Calculated properties

| Compound | Symmetry | System | Theory | Remark | Result |
|---|---|---|---|---|---|
| SiC2N4 | Pn-3m | at 1 GPa | DFT (PBEsol) | - | lowest optical phonon at the zone centre (negative if imaginary) -80.20 cm⁻¹; mean electronic relative permittivity 2.614; long-wavelength refractive index (mean over directions) 1.617; birefringence (extraordinary less ordinary index) 0.000 |
| CoAg3C6P6 | P-31m | - | PET-OMat-S (machine-learned potential) | doubtful: it relaxed to a cell whose proportions differ from the given one's by over 8% | lowest optical phonon at the zone centre (negative if imaginary) -59.75 cm⁻¹ |
| NbTiGe | I4/mmm | - | SevenNet-l3i5 (machine-learned potential) | - | lowest optical phonon at the zone centre (negative if imaginary) 101.5 cm⁻¹ |
| ScAs3Se6 | R3m | - | rVV10 | - | lowest optical phonon at the zone centre (negative if imaginary) 11.00 cm⁻¹ |
| ordered Ba0.8Ca0.2Se | R-3m | +3.38% shear strain between [0001] and [1-100] | r2SCAN meta-GGA | - | lowest optical phonon at the zone centre (negative if imaginary) 39.42 cm⁻¹ |
| BaPtBiO6 | P312 | -1% uniaxial strain along [11-20] | DFT (PBEsol) | - | lowest optical phonon at the zone centre (negative if imaginary) 88.48 cm⁻¹ |
| ordered AgGaSe1.5Te0.5 | C2 | - | SOGGA | - | lowest optical phonon at the zone centre (negative if imaginary) 20.93 cm⁻¹ |
| KAgSnCl6 | P312 | - | DFT (PBEsol) | - | lowest optical phonon at the zone centre (negative if imaginary) 19.05 cm⁻¹; mean electronic relative permittivity 2.986; long-wavelength refractive index (mean over directions) 1.728 |
| MgCu5 | P-62m | - | SevenNet-l3i5 (machine-learned potential) | - | lowest optical phonon at the zone centre (negative if imaginary) 103.3 cm⁻¹ |
| CNH6F | R3m | +1% biaxial strain in the (0001) plane | r²SCAN+D3(BJ) | - | lowest optical phonon at the zone centre (negative if imaginary) 121.8 cm⁻¹ |
| Pt2NiRu5 | I4/mmm | on the lattice of Co2NiRu5 | DFT (PBEsol) | - | lowest optical phonon at the zone centre (negative if imaginary) 142.6 cm⁻¹ |
| CsKHgTe | F-43m | - | r2SCAN meta-GGA | - | lowest optical phonon at the zone centre (negative if imaginary) 35.12 cm⁻¹ |
| HfZrMoIr | P4mm | - | MACE-MPA-0 (machine-learned potential) | - | lowest optical phonon at the zone centre (negative if imaginary) 84.98 cm⁻¹ |
| GaGe2Sb | I-42d | at 1.5 GPa | DFT (PBEsol) | - | lowest optical phonon at the zone centre (negative if imaginary) 51.49 cm⁻¹ |
| HfMoSi | Ima2 | - | DFT (PBEsol) | - | lowest optical phonon at the zone centre (negative if imaginary) 123.0 cm⁻¹; electron-phonon coupling constant λ 0.225; electrons' mean free path at 300 K 6.511 nm |
| Li2TlAsI6 | R-3 | - | HSE06 hybrid DFT | - | lowest optical phonon at the zone centre (negative if imaginary) 25.57 cm⁻¹ |
| Sc3PTe2 | I4/mmm | - | r2SCAN meta-GGA | - | lowest optical phonon at the zone centre (negative if imaginary) 58.65 cm⁻¹ |
| Ca2LuWO6 | C2/m | - | r2SCAN meta-GGA | - | lowest optical phonon at the zone centre (negative if imaginary) 97.49 cm⁻¹ |
| YTeH | P6_3/mmc | - | optPBE-vdW | - | lowest optical phonon at the zone centre (negative if imaginary) 91.28 cm⁻¹ |
| Sr2LuAsO6 | C2/m | - | DFT (PBEsol) | - | lowest optical phonon at the zone centre (negative if imaginary) 45.02 cm⁻¹; mean electronic relative permittivity 4.265; long-wavelength refractive index (mean over directions) 2.065 |
| HfTiOS | P6_3mc | - | HSE06 hybrid DFT | - | lowest optical phonon at the zone centre (negative if imaginary) 73.14 cm⁻¹ |
| CoGe2 | Cmce | +5.4% shear strain between [001] and [100] | CHGNet 0.3.0 (machine-learned potential) | - | lowest optical phonon at the zone centre (negative if imaginary) 23.89 cm⁻¹ |
| InSeO3F | P2_1/m | - | DFT (PBEsol) | - | lowest optical phonon at the zone centre (negative if imaginary) 26.15 cm⁻¹; mean electronic relative permittivity 3.424; long-wavelength refractive index (mean over directions) 1.850 |
| ScTaO4 | I41/a | - | MACE-MPA-0 (machine-learned potential) | - | lowest optical phonon at the zone centre (negative if imaginary) -40.96 cm⁻¹ |
| AlAsSiSe | P3m1 | - | MACE-MPA-0+D3(BJ) (machine-learned potential) | - | lowest optical phonon at the zone centre (negative if imaginary) 64.60 cm⁻¹ |
| LiHfPtTl | F-43m | - | PET-OMAD-S (machine-learned potential) | - | lowest optical phonon at the zone centre (negative if imaginary) 121.4 cm⁻¹; mean lattice thermal conductivity at 300 K 3.742 W/(m K); mean lattice thermal conductivity at 300 K with a single isotope of each element 3.764 W/(m K) |
| HfZrCTe | P6_3mc | - | PET-MAD-S 1.6 (machine-learned potential) | - | lowest optical phonon at the zone centre (negative if imaginary) 68.90 cm⁻¹ |
| SnPtS2Se2 | C2/m | +0.8% uniaxial strain along [001] | HSE06+D3(BJ) | - | lowest optical phonon at the zone centre (negative if imaginary) 87.35 cm⁻¹ |
| SnNI | P4/nmm | - | rVV10 | - | lowest optical phonon at the zone centre (negative if imaginary) -49.67 cm⁻¹ |
| Ni3In2Ge | P6/mmm | -2.4% biaxial strain in the (11-20) plane, other dimensions held | HSE06 hybrid DFT | - | lowest optical phonon at the zone centre (negative if imaginary) 36.46 cm⁻¹ |
| SnHfSiGeO7 | P1 | -2.4% uniaxial strain along [001] | r2SCAN meta-GGA | - | lowest optical phonon at the zone centre (negative if imaginary) 68.75 cm⁻¹; mean electronic relative permittivity 3.980; long-wavelength refractive index (mean over directions) 1.995 |
| BaGeAs2O8 | C2/m | - | DFT (PBEsol) | - | lowest optical phonon at the zone centre (negative if imaginary) 53.18 cm⁻¹; mean electronic relative permittivity 3.397; long-wavelength refractive index (mean over directions) 1.843 |